formula, space group, system, theory, result
Ge5STe4, "R-3m, rhombohedral", -, PBEsol, lowest zone-center optical phonon frequency (negative if imaginary) -100.4 cm-1
Al3Mn4Si, "P4/mmm, tetragonal", "(001)-plane biaxial strain: +2.25%, cell clamped out of plane", PBEsol, lowest zone-center optical phonon frequency (negative if imaginary) 117.4 cm-1
V2FePd5, I4/mmm, on the lattice of Co2FePd5, SevenNet-0 (machine-learned potential), lowest zone-center optical phonon frequency (negative if imaginary) -95.54 cm-1
CoCrN2, "P63mc, hexagonal", -, PET-OMat-S (machine-learned potential), lowest zone-center optical phonon frequency (negative if imaginary) 76.72 cm-1
MgO5Zn4, "R3m, rhombohedral", -, r2SCAN, lowest zone-center optical phonon frequency (negative if imaginary) 57.53 cm-1; average lattice thermal conductivity at 300 K 33.20 W m⁻¹ K⁻¹; 300 K lattice thermal conductivity (LTC) transverse to the c axis 37.74 W m⁻¹ K⁻¹; Tr(κL)/3 at 300 K with zero isotopic mass variance 36.17 W m⁻¹ K⁻¹
Ca2PtO4, Cmmm, -, r2SCAN, lowest zone-center optical phonon frequency (negative if imaginary) 120.4 cm-1
Hg2Mg2SeTe3, "P-4m2, tetragonal", -, PBEsol, lowest zone-center optical phonon frequency (negative if imaginary) 22.33 cm-1
Heusler Co2GaTi, -, +4.5% biaxial strain parallel to (001), PBEsol, lowest zone-center optical phonon frequency (negative if imaginary) 184.1 cm-1
In4S3Se, "Cm, monoclinic", -, r2SCAN+D3(BJ), lowest zone-center optical phonon frequency (negative if imaginary) 45.82 cm-1
Ag3NPd, "Pm-3m, cubic", -, PBEsol, lowest zone-center optical phonon frequency (negative if imaginary) 92.91 cm-1
Ag2Cs2SeTe, "P4mm, tetragonal", constrained to the Cs2Na2SeTe lattice, PBEsol, lowest zone-center optical phonon frequency (negative if imaginary) 13.61 cm-1
BIn4Sb5, "Imm2, orthorhombic", -, PBEsol, lowest zone-center optical phonon frequency (negative if imaginary) 32.20 cm-1